Computed values

compound  functional  result
Σ3(112) grain boundary in Mo with C at interstitial site 1  LDA (CP2K, on a learned potential's structure)  GB resistance-area product (RA) 0.9992 fΩ m²
HF attack at the F₂Si site of the hydrogen-terminated Si₂O₂ ring  CCSD(T) at the basis limit  energy barrier 0.511 eV; ΔE_rxn -1.732 eV
O/W(110) adsorption system  HSE06 (our DFT code)  energy of adsorption of oxygen at 1/4 ML surface coverage -4.23 eV; differential O adsorption energy from 1/4 to 1/2 ML -4.13 eV; differential adsorption energy of oxygen on going from 1/2 to 1 monolayer -3.60 eV; ΔWF at 1/4 ML coverage -0.04 eV
O/Tc(0001) adsorption system  HSE06 (VASP)  energy of adsorption of oxygen at 1/4 ML surface coverage -3.66 eV; differential O adsorption energy from 1/4 to 1/2 ML -3.45 eV; differential adsorption energy of oxygen on going from 1/2 to 1 monolayer -3.04 eV; ΔWF at 1/4 ML coverage 0.20 eV
Ge hopping along Si⁴⁺-O-Si⁴⁺ in amorphous SiO2 with an oxygen vacancy (across 46: Si-O-Si 166°) at +4.0% strain  PET-MAD (a learned potential)  E_form vs. the atom in crystalline Si 1.64 eV; net energy change on hopping 0.335 eV
O/V(110) adsorption system  PET-MAD (a learned potential)  energy of adsorption of oxygen at 1/4 ML surface coverage -6.42 eV; differential O adsorption energy from 1/4 to 1/2 ML -5.71 eV; differential adsorption energy of oxygen on going from 1/2 to 1 monolayer -4.74 eV; perpendicular O–substrate stretch at θ = 1/4 ML 535 cm⁻¹
Σ3(111) grain boundary in Mo with O in hole 1 and S in hole 3 and its roomy atom taken out and O for its tight atom  PET-MAD (a learned potential)  E_seg per defect -1.70 eV; grain boundary formation energy -2.07 J m-2; excess volume per unit area 2.46 Å
oxygen adsorbed on Cu(111) strained by +1%  BEEF-vdW (VASP)  energy of adsorption of oxygen at 1/4 ML surface coverage -1.44 eV; differential O adsorption energy from 1/4 to 1/2 ML -0.143 eV; differential adsorption energy of oxygen on going from 1/2 to 1 monolayer 1.16 eV; ΔWF at 1/4 ML coverage 1.1 eV; perpendicular O–substrate stretch at θ = 1/4 ML 430 cm⁻¹
oxygen on Sc(0001) at +1.4% strain  HSE06 (our DFT code)  energy of adsorption of oxygen at 1/4 ML surface coverage -6.84 eV; differential O adsorption energy from 1/4 to 1/2 ML -6.74 eV; differential adsorption energy of oxygen on going from 1/2 to 1 monolayer -6.61 eV; ΔWF at 1/4 ML coverage -0.23 eV
second variant of the (10-12) grain boundary in ruthenium with oxygen occupying interstice 1  PET-MAD (a learned potential)  E_seg per defect -1.33 eV; grain boundary formation energy 0.75 J m-2; excess volume per unit area 0.247 Å
atom of tin inserted among 2 Ti and 6 Si neighbours in a void of the amorphous Ti₀.₃₃Si₀.₆₇ contact film on Si (sample no. 3, site no. 2)  a tunnelling model on r²SCAN (VASP, relaxed)  decimal logarithm of the specific contact resistivity in ohm cm² -9.18
Σ11(113) grain boundary in Mo (second structure) with S at interstitial site 1  PET-MAD (a learned potential)  E_seg per defect -2.53 eV; grain boundary formation energy 1.33 J m-2; excess volume per unit area 0.346 Å
Xe atom migrating along Si(0)–Si(II)–O in Si(001)–SiO₂ interface model A (entry 15, 2.34 Å Si–Si bond, 138° Si–O–Si angle) strained by +5.0%  PET-MAD (a learned potential)  E_form vs. the atom in crystalline Si -1.40 eV; diffusion barrier 0.227 eV
Ga-for-Si substitution in layer 3 of a-Ti₀.₅₀(Si,Ge)0.50/Si₀.₅Ge₀.₅ interface sample 2 (site 1, NN: 2 Ge + 2 Si)  r²SCAN (our DFT code, unrelaxed)  ΔE_seg (bulk reference) -0.347 eV; electron barrier height shift 0.408 eV
P-for-Si substitution at plane 2, site 4 (4-fold coordinated by Si) in a-Pt₀.₅₀Si₀.₅₀-on-Si contact sample 2  PET-MAD (a learned potential, unrelaxed)  ΔE_seg (bulk reference) -0.394 eV
a (11-24) grain boundary in Ru with its tight atom taken out  r²SCAN  E_seg per defect -2.14 eV; grain boundary formation energy 2.27 J m-2; excess volume per unit area 0.347 Å; GB resistance-area product (RA) 0.7496 fΩ m²